Calculated properties

| Formula | Symmetry | Case | Method | Remark | Substitution energy E_sub [eV] |
|---|---|---|---|---|---|
| orthorhombic CoLa2O4 | - | S(O) center (6-fold site), on 1 of 16 sublattice sites | HSE | doubtful: the cell isn't fully relaxed | 3.97 |
| BiPd2 | P-62m, hexagonal | Ni(Pd) center (13-fold site), on 1 of 18 sublattice sites | r²SCAN | - | 1.09 |
| Ca6PtO8 | Fm-3m | S substituting for O (6-fold site), 1 in 32 | r²SCAN-L | doubtful: it includes the strain energy of another functional's geometry | 3.84 |
| ordered Mg0.5Zn0.5S0.5Se0.5 | Cm, monoclinic | Cu(Zn) center (next to 1 S and 3 Se), on 1 of 8 sublattice sites | r²SCAN+D3(BJ) | - | 1.98 |
| hcp Fe | P63/mmc | Nb substituting for Fe, 1 in 36 | r²SCAN+rVV10 | doubtful: it includes the strain energy of another functional's geometry | -15.39 |
| ordered Cd0.25Hg0.75Te | R3m, rhombohedral | In(Hg) center (site 2 of 3), on 1 of 12 sublattice sites | LDA | doubtful: it includes the strain energy of another functional's geometry | 0.09 |
| A15 Cr3Ge | - | Pt(Ge) center, on 1 of 8 sublattice sites | optB88-vdW | doubtful: it includes the strain energy of another functional's geometry | 0.06 |
| Si5GeSn4 | C2 | Pb substituting for Si (site 5 of 5), 1 in 15 | GGA-PBEsol | - | 0.48 |
| NiSi2 | Fm-3m | Mo substituting for Ni, 1 in 16 | HSE | - | 1.03 |
| Al3Ta5 | Cmmm, orthorhombic | Si(Al) center (next to 4 Al and 8 Ta), on 1 of 12 sublattice sites | r²SCAN | - | -0.13 |
| GaCuMg2Se4 | I-42m, tetragonal | As(Se) center, on 1 of 20 sublattice sites | r²SCAN | - | 2.07 |
| V2HfSrO8 | C2/m, monoclinic | N(O) center (site 2 of 3), on 1 of 32 sublattice sites | r²SCAN+rVV10 | doubtful: it includes the strain energy of another functional's geometry | 5.31 |